Crystal & Space group & Theory & Density ρ [g cm⁻³] & Energy relative to competing phases [meV/atom] & Cohesive energy of the solid [eV/atom] \\
\hline
BaMn3Se4 & P3121 & DFT (r2SCAN) & 4.23 & 96 & 3.95 \\